First-principles data

Fe7Pt (Im-3m, No. 229), in the Fe7Ni lattice by WC -> N(E) within ~0.2 eV of EF 0.850 states/eV per atom, spin polarisation near the Fermi level 5.13 %, largest atomic spin magnetic moment 2.554 μ_B
TaVN (P-3m1, No. 164) by PBEsol -> basal-plane resistivity scaling figure of merit (ρ0λ) 10.00 10⁻¹⁶ Ω m², ρλ product along [001] 10.74 10⁻¹⁶ Ω m², Voigt-Reuss-Hill Poisson ratio ν_VRH 0.314, speed of sound (longitudinal, polycrystalline) 5.977 km/s, aggregate shear-wave velocity VS 3.110 km/s, ΘD (elastic) 455.1 K
Ba2TlIO6 (R-3, No. 148) by MS-PBEl -> average electron effective mass 0.64 mₑ
Ta4As5P3 (P1, No. 1) by GAM -> heat of formation -0.16 eV/atom
Mg2Zn3Te5 (I-4m2, No. 119) by HSE12s -> calculated bandgap 2.54 eV
W2MnS4Se2 (P3m1, No. 156) by HSE12 (remark: not the ground state) -> magnetic moment per atom 0.33 μB per atom
cadmium metastannate (P21/m, No. 11) by r2SCAN (remark: without LO-TO splitting) -> top zone-centre optical mode 680 cm-1
Sr2Ni4Si3Ge (Amm2, No. 38) by MACE-MPA-0 (machine-learned potential) -> Hill shear modulus 42.88 GPa, modulus of elasticity (Hill average) 104.7 GPa, ω_max(Γ) of the simulation cell 296.9 cm-1, alloy formation enthalpy from the I4/mmm parent compounds SrNi2Si2 and SrNi2Ge2 -5.023 meV/atom, Voigt-Reuss-Hill Poisson ratio ν_VRH 0.220, speed of sound (longitudinal, polycrystalline) 4.676 km/s
La2Ni3Ge (P-6m2, No. 187) by LDA -> heat of formation -0.51 eV/atom
Y2NiPtC (P4/mmm, No. 123) by PBEsol -> C33 339.8 GPa, C44 37.91 GPa, free-carrier plasma energy averaged over all directions 4.164 eV, Drude plasma frequency for light polarized in the basal plane 3.654 eV, intraband plasma frequency ωp (E ∥ c) 5.030 eV, direction-averaged ρλ 14.21 10⁻¹⁶ Ω m²
Mo2Co5NiAl4 (I4/mmm, No. 139) by EAM (force field) (remark: doubtful: it relaxed to a cell whose proportions differ from the given one's by over 8%) -> atomic volume 13.8 Å³/atom
C4F12P2 (P-1, No. 2), at p = 1.5 GPa by r2SCAN+D3(BJ) (remark: doubtful) -> atomic volume 12.1 Å³/atom
CdCuAg4 (C2/m, No. 12) by HSE06 -> heat of formation 0.00 eV/atom
BeCd3Te4 (P-43m) by PBEsol -> ω_max(Γ) of the simulation cell 403.1 cm-1
M'-type yttrium orthotantalate, biaxially strained by -1.5% in the (010) plane by r2SCAN -> E_strain 6.430 meV/atom, mean in-plane stress (negative in compression) -5.691 GPa
Ti3MgC (Pm-3m, No. 221), in the Ti3AlC lattice by HSE06 -> N(E) within ~0.2 eV of EF 0.370 states/eV per atom
Ni2PdIn (P4/mmm) by LDA+SOC -> N(E) within ~0.2 eV of EF 1.154 states/eV per atom, largest atomic spin magnetic moment 0.223 μ_B, largest orbital moment magnitude on any atom 0.023 μ_B
TiCoCuAl (Pmmm, No. 47) by HLE17 -> N(E) within ~0.2 eV of EF 0.813 states/eV per atom, Fermi-surface average of vF 3.188 10⁵ m/s
LuHOSe (P21/m, No. 11) by CAM-B3LYP -> calculated bandgap 6.00 eV
magnesium germanium nitride (R3m, No. 160), biaxially strained by +2% in the (10-10) plane by PET-OMat-S (machine-learned potential) -> atomic volume 12.7 Å³/atom
Ir2Cu2Pd (R-3m) by HSE06 (remark: without LO-TO splitting) -> top zone-centre optical mode 237 cm-1
barium zinc tungstate (Fm-3m, No. 225) by r2SCAN -> static relative permittivity 31.9 [measured: static permittivity = 28.1 (ceramic, at 8 GHz, sintered at 1340 C)]
Ba2HgO2Cl2 (C2/m, No. 12), in the Sr2HgO2Cl2 lattice by evGW@r2SCAN -> calculated Eg^dir 6.493 eV
AgAsSe (P-3m1, No. 164) by r2SCAN -> density 5.622 g cm⁻³, mean nearest-neighbour distance 2.480 Å, a 4.110 Å, cell length c 10.57 Å, ⟨dNN⟩ (Ag site, 4-fold coordination) 2.575 Å
KIrSe2 (R3m) by PET-OMat-S (machine-learned potential) -> heat of formation -0.62 eV/atom
LiAlS2 (R-3m) by RPA@r2SCAN -> heat of formation -1.56 eV/atom
Ag2NiSi (P63/mmc, No. 194) by PBEsol -> bulk modulus B 133 GPa
AuCuAl2Se4 (I-4, No. 82) by PBEsol -> atomic volume 22.5 Å³/atom
GaIn4P2As3 (Imm2, No. 44) by PET-MAD-S 1.6 (machine-learned potential) (remark: without LO-TO splitting) -> top zone-centre optical mode 329 cm-1
SnZrS3Se (Cm, No. 8) by HSE06+D3(BJ) -> calculated bandgap 0.56 eV
CrVO4-type InPO4 (Cmcm) by QSGW -> calculated Eg^dir 6.973 eV
MgNi3Ag2 (P-3m1, No. 164) by PET-OMat-S (machine-learned potential) (remark: without LO-TO splitting) -> top zone-centre optical mode 280 cm-1